Simulation summary

- CoNiCu4 (P3m1, No. 156): PET-OMat-S (machine-learned potential) (remark: without LO-TO splitting) maximum zone-center phonon frequency (no LO-TO splitting) 281 cm-1
- Co5Ga4Al (P4/mmm, No. 123): PET-OMat-S (machine-learned potential) (remark: without LO-TO splitting) maximum zone-center phonon frequency (no LO-TO splitting) 347 cm-1
- Cs3H2F (I4/mmm): PET-MAD-S 1.6 (machine-learned potential) (remark: without LO-TO splitting) maximum zone-center phonon frequency (no LO-TO splitting) 600 cm-1
- ZrTaIr2 (P4/mmm, No. 123): PET-OMAD-S (machine-learned potential) (remark: without LO-TO splitting) maximum zone-center phonon frequency (no LO-TO splitting) 196 cm-1
- FrYO2 (P63/mmc): GGA-PBEsol (remark: without LO-TO splitting) maximum zone-center phonon frequency (no LO-TO splitting) 477 cm-1
- Ba4CaAg (P4/mmm, No. 123): GGA-PBEsol (remark: without LO-TO splitting) maximum zone-center phonon frequency (no LO-TO splitting) 117 cm-1
- PbZnTe2 (P3m1): PET-OMAD-S+D3(BJ) (machine-learned potential) (remark: without LO-TO splitting) maximum zone-center phonon frequency (no LO-TO splitting) 224 cm-1
- Ag6TeO6 (R-3, No. 148): GGA-PBEsol (remark: without LO-TO splitting) maximum zone-center phonon frequency (no LO-TO splitting) 595 cm-1
- FeNiSe4 (C2/m, No. 12): rVV10 (remark: without LO-TO splitting) maximum zone-center phonon frequency (no LO-TO splitting) 254 cm-1
- VSnPt2Se8 (C2/m, No. 12): rVV10 (remark: without LO-TO splitting) maximum zone-center phonon frequency (no LO-TO splitting) 214 cm-1
- CoAlF6 (R-3, No. 148): PET-OMat-S (machine-learned potential) (remark: without LO-TO splitting) maximum zone-center phonon frequency (no LO-TO splitting) 627 cm-1
- VMn2As (Fm-3m): r²SCAN (remark: without LO-TO splitting) maximum zone-center phonon frequency (no LO-TO splitting) 328 cm-1